Computed values

[optB88-vdW//rev-vdW-DF2] the reaction cyclo[C(CHC)CCHCHCH]* → cyclo[C(CHC)CCCHCH]* + H* on Al-terminated RuAl(100) (remark: the same calculation in rev-vdW-DF2 missed its lab check): activation barrier from the adsorbed reactant = 1.73 eV
[scalar-relativistic MP2] krypton–antimony neutral-atom pair in isolation, lowest state found, E(AB) − E(A) − E(B) (remark: not checked against measurements): interaction energy (1.5 Å apart) = 35.70 eV, interaction energy (1.6 Å apart) = 25.05 eV, interaction energy (1.8 Å apart) = 12.55 eV, interaction energy (2 Å apart) = 6.606 eV, interaction energy (2.2 Å apart) = 3.810 eV, interaction energy (2.4 Å apart) = 2.527 eV